Computed values

compound; system; functional; remark; result
amorphous SiO2 with 4.1 OH per nm²; "reaction O-H* + O-Al(OH)2* → (O)2Al(OH)* + H2O (condensation; following O-H* + AlMe3 → O-AlMe2* + CH4 and then O-AlMe2* + H2O → O-AlMe(OH)* + CH4 and then O-AlMe(OH)* + H2O → O-Al(OH)2* + CH4; the grafted Al is bonded to one O and one OH of the surface), 1.45 nm² cell"; transition-state theory on r²SCAN+rVV10; "not checked against measurements; one patch of a glass that a learned potential made; the products lie above the transition state"; "common logarithm of the barrier-crossing rate coefficient in s⁻¹ at 100 °C 5.5; common logarithm of the barrier-crossing rate coefficient in s⁻¹ at 200 °C 7.0; common logarithm of the barrier-crossing rate coefficient in s⁻¹ at 300 °C 7.9; common logarithm of the barrier-crossing rate coefficient in s⁻¹ at 400 °C 8.6"
clean (111)A surface of InP with 2×2 reconstruction; "reaction PH2C(CH3)3(g) → PHC(CH3)3* + H* (dissociative adsorption; PHC(CH3)3 goes to the In atom and H to the P atom) at two bonded surface atoms (bare In and bare P), 1.80 nm² cell"; transition-state theory on r²SCAN+rVV10; this method missed its lab check on barriers; "base-10 logarithm of the rate constant (s⁻¹) at 400 °C, with the adsorbed state as the initial state 5.2; base-10 logarithm of the rate constant (s⁻¹) at 550 °C, with the adsorbed state as the initial state 6.6; base-10 logarithm of the rate constant (s⁻¹) at 700 °C, with the adsorbed state as the initial state 7.6"